compound; space group; functional; result
monoclinic W4TeS3Se4; Pm, monoclinic; r2SCAN+rVV10; "average distance between S and its 3 nearest neighbours 2.414 angstrom; average distance between Te and its 3 nearest neighbours 2.712 angstrom"
monoclinic BiSb3SeS2Te3; Cm, monoclinic; PBE+D3(BJ); average distance between S and its 3 nearest neighbours 2.796 angstrom
monoclinic WMo3S5Se3; Pm, monoclinic; r2SCAN+rVV10; average distance between S and its 3 nearest neighbours 2.407 angstrom
Zr2SO3; Pmn21; DFT-r2SCAN; average distance between S and its 3 nearest neighbours 2.633 angstrom